Simulation summary

We ran TASK on amorphous In-Ga-Zn-O (In:Ga:Zn = 1:2:1) (remark: a learned potential made the glass; this method's gaps are too narrow, to judge by measurements; larger cells give narrower gaps) and found that its computed gap with band-tail states included is 2.61 eV.
When amorphous InGaZnO4 is calculated with HSE06 on r2SCAN+rVV10 cells (remark: a learned potential made the glass), the computed HOMO–LUMO gap including tail states is 2.66 eV.
When a-InGeO_x (In:Ge = 5:1) is calculated with HISS (remark: a learned potential made the glass; not checked against measurements; larger cells give narrower gaps), the computed gap with band-tail states included is 3.15 eV.
When a-InGaO_x (In:Ga = 1:5) is calculated with DD-PBE0 (remark: a learned potential made the glass; larger cells give narrower gaps), the computed gap with band-tail states included is 4.31 eV.
We ran DD-PBE0 on amorphous In-Ga-Sn-Zn oxide (In:Ga:Sn:Zn = 2:1:1:2) (remark: a learned potential made the glass; not checked against measurements; larger cells give narrower gaps) and found that its computed gap with band-tail states included is 3.05 eV.